DFT results

A sheet of TiS2 was studied in PBE, where its electron affinity χ equals 5.7 eV.
Within PBE+D3(BJ), a 2D slab of massicot (plumbous oxide) (N = 2 layers) is found to have an electron affinity χ of 2.3 eV.
A 2D slab of ordered Hf$_{0.5}$Ti$_{0.5}$S$_2$ (P2/m) (1L) was studied in r2SCAN+D3(BJ), where its electron affinity χ equals 5.7 eV.
A (110) film of SnSeS (about 8 Å thick ({100} on the underlying cubic axes)) was studied in r2SCAN, where its electron affinity χ equals 5.0 eV.
The (100) surface of ordered Ba$_{0.5}$Sr$_{0.5}$O$_2$ (Pmn2$_1$) (10.1 Å thick layer) was studied in HSE06@PBE, where its electron affinity χ equals 0.8 eV.
The (0001) surface of scandium sesquioxide (Sc$_2$O$_3$) (R$\bar{3}$c) (7.2 Å thick layer) was studied in PBE, where its electron affinity χ equals 3.5 eV.
A sheet of HfZrS2Se2 (Cm) (2 layers) was studied in PBE+D3(BJ), where its electron affinity χ equals 5.2 eV.
As measured, Bi2Te3 (R-3m) has an electron affinity of 5.2 eV. Within HSE06, a 2D slab of dibismuth tritelluride (Bi$_2$Te$_3$) (R$\bar{3}$m) (N = 3 layers) is found to have an electron affinity χ of 4.4 eV.
In the lab, AlAs (F-43m) shows an electron affinity of 3.5 eV (300 K). The (110) surface of zinc-blende aluminium arsenide (F$\bar{4}$3m) (10.1 Å thick layer) was studied in HSE06@PBE, where its electron affinity χ equals 4.3 eV.
A thin (110)-oriented layer of In1 N3 Sc1 Y1 (slab thickness of about 10 Å) was studied in PBE, where its electron affinity χ equals 3.0 eV.
Within r2SCAN+D4, a 2D slab of S1 Sb2 Se1 Te1 (R3m) (N = 2 layers) (remark: doubtful) is found to have an electron affinity χ of 5.5 eV.
The (110) surface of ordered Mg$_{0.6}$Zn$_{0.4}$O (I4/mmm) (4.2 Å thick layer) was studied in PBEsol, where its electron affinity χ equals 3.1 eV.
The (11$\bar{2}$0) surface of C1 Ge3 (P3m1) (7.2 Å thick layer) was studied in PBEsol, where its electron affinity χ equals 4.4 eV.
In the lab, AlN (P63mc) shows an electron affinity of 1.9 eV. Within LDA, the (11-20) surface of wurtzite AlN (P63mc) (6.2 Å film) is found to have an electron affinity χ of 3.2 eV.
The (11$\bar{2}$0) surface of Ge1 Si5 (P3m1) (7.7 Å thick hydrogen-passivated film) was studied in LDA, where its electron affinity χ equals 3.4 eV.
Within PBE, a thin (010)-oriented layer of ordered Hf$_{0.5}$Zr$_{0.5}$O$_2$ (~7 Å slab cut parallel to the {100} planes of the tetragonal parent structure) is found to have an electron affinity χ of 2.2 eV.
Within LDA, the (11$\bar{2}$0) surface of Al1 Ga1 N1 P1 (P3m1) (8.9 Å thick layer) is found to have an electron affinity χ of 4.9 eV.
Within PBEsol, the (001) surface of cesium strontium bromide (CsSrBr$_3$) (Pnma) (12.1 Å thick layer) is found to have an electron affinity χ of 2.5 eV.
The (11$\bar{2}$0) surface of Al3 As1 P2 (P3m1) (7.9 Å thick layer) was studied in RPBE+D3, where its electron affinity χ equals 4.2 eV.
A thin (11$\bar{2}$0)-oriented layer of lithium gallium disulfide (LiGaS$_2$) (around 8 Å in thickness, indices relative to the ordered structure's axes, outermost S exchanged for O) was studied in PBEsol, where its electron affinity χ equals 3.6 eV.
The (110) surface of Ni1 Si1 Ti1 (F$\bar{4}$3m) (9.9 Å thick layer) was studied in PBE, where its electron affinity χ equals 4.1 eV.
Experimentally, ZnS (cubic, F-43m) has an electron affinity of 3.9 eV (298 K). The (10$\bar{1}$0) surface of wurtzite zinc monosulfide (P6$_3$mc) (6.6 Å thick layer) was studied in HSE06@PBE, where its electron affinity χ equals 3.2 eV.
The (10$\bar{1}$0) surface of wurtzite aluminum monophosphide (P6$_3$mc) (13.4 Å thick layer) was studied in LDA, where its electron affinity χ equals 4.1 eV.
The (11$\bar{2}$0) surface of ordered Cd$_{0.5}$Zn$_{0.5}$O (R3m) (6.9 Å thick layer) was studied in PBE+D3(BJ), where its electron affinity χ equals 4.9 eV.
The (010) surface of Al2 Li1 Na1 O4 (C2/m) (4.3 Å thick layer) was studied in HSE06@PBE, where its electron affinity χ equals 2.2 eV.
The (0001) surface of Mo3 Na1 Se3 (P6$_3$/m) (8.9 Å thick layer) was studied in PW91, where its electron affinity χ equals 4.3 eV.
The (11$\bar{2}$0) surface of C2 Pb1 Si1 (R3m) (3.4 Å thick layer) was studied in PBEsol, where its electron affinity χ equals 4.2 eV.
Within PBE, the (010) surface of ordered CdSe$_{0.4}$Te$_{0.6}$ (Cm) (6.9 Å thick layer) is found to have an electron affinity χ of 4.0 eV.
The (11$\bar{2}$0) surface of Ga1 Mg1 O4 Sc1 (R3m) (8.2 Å thick layer) was studied in HSE06 (remark: doubtful: the cells may differ in a second way, such as a distortion that only some of them made, so their differences needn't come from the stated change), where its electron affinity χ equals 2.1 eV.
The (010) surface of Ge2 N2 O1 (Cc) (5.4 Å thick layer) was studied in HSE06@PBE, where its electron affinity χ equals 3.9 eV.
The (11$\bar{2}$0) surface of B1 In1 P2 (R3m) (3.7 Å thick layer) was studied in PBE, where its electron affinity χ equals 4.2 eV.
Within rev-vdW-DF2, a 2D slab of Pt1 S2 Se2 Sn1 (P2/m) (N = 3 layers) is found to have an electron affinity χ of 5.0 eV.